Crystal & Symmetry & Case & Functional & Result \\
\hline
FeCo$_3$Ni$_4$ & Immm & same cell size and shape as FePt$_3$Ni$_4$ & DFT-PBEsol & magnetic moment 1.33 μB per atom \\
C6Al2Cl10N2S4 & P-1 & at 1.5 GPa & HSE06+D3 & calculated electronic band gap 1.52 eV \\
stannite-type Cu$_2$ZnGeTe$_4$ & - & under biaxial strain of +0.5% in the (110) plane & DFT-r2SCAN & (110) out-of-plane strain -0.352 % \\
PoSe$_3$ & Im$\bar{3}$m & under biaxial strain of +2.25% in the (001) plane & DFT-PBEsol & mean in-plane stress (negative in compression) 3.167 GPa \\
W$_3$Mo$_2$N$_5$ & Cm & - & PET-OMat-S (machine-learned potential) & G$_H$ 133.0 GPa; Hill-averaged Young's modulus 354.9 GPa; Poisson's ratio from the Hill-averaged bulk and shear moduli 0.334; longitudinal wave velocity of the polycrystalline aggregate 6.378 km/s; v$_t$ (polycrystal) 3.182 km/s; Debye temperature (elastic) 488.7 K \\
Ta$_3$WB$_3$ & R3m & ε_[0001] = +2.25%, uniaxial & DFT-r2SCAN & average DOS within approximately ±0.2 eV of the Fermi level 0.380 states/eV per atom; total energy per atom referenced to zero strain 5.862 meV atom⁻¹; uniaxial stress (+ tensile, − compressive) 6.807 GPa \\
Ca$_3$Mg$_2$Au$_2$P$_4$ & P$\bar{3}$m1 & - & DFT-r2SCAN & cell volume per atom 21.2 Å3/atom \\
Zn$_2$Hg$_2$SSe$_2$Te & Amm2 & same cell size and shape as Zn$_2$Cd$_2$SSe$_2$Te & DFT-r2SCAN & calculated electronic band gap 0.15 eV \\
CoNiAg$_2$Al$_6$ & Amm2 & - & HISS & calculated electronic band gap 0.00 eV \\
Pb$_5$Se$_2$I$_6$ & C2/m & - & r²SCAN+rVV10 & cell volume per atom 37.1 Å3/atom \\
Ag$_2$Al$_2$S$_3$Te & C2 & ε_[001] = +0.8%, uniaxial & MS-PBEl & m$_e$* 0.22 m_0 \\
CsMnC$_3$N$_3$ & Fm$\bar{3}$m & - & SevenNet-0 (machine-learned potential) & cell volume per atom 16.3 Å3/atom \\